First-principles data

[r²SCAN+SOC] orthorhombic CdBeSe₂(100) slab [Pmn2₁], 9.7 Å film (remark: doubtful: it includes the strain energy of another functional's geometry): surface formation energy = 0.33 J/m²